{"compound": "Al2N5Sc2Y", "space_group": "R3m", "method": "DFT-r2SCAN", "enthalpy of formation [eV per atom]": -1.68}
{"compound": "CrGa2S4", "space_group": "P-3m1", "system": "+1.5% biaxial strain in the (0001) plane", "method": "DFT-HSE06", "calculated band gap E_g [eV]": 0.00}
{"compound": "BCaPd3", "space_group": "P4mm", "method": "rev-vdW-DF2", "volume [Å^3/atom]": 15.7}
{"compound": "As2Ga4PSb", "space_group": "P-4m2", "method": "DFT-r2SCAN", "lattice constant a [Å]": 4.054, "c lattice constant [Å]": 11.45, "density ρ [g/cm^3]": 5.133, "mean nearest-neighbour (NN) spacing [Å]": 2.460}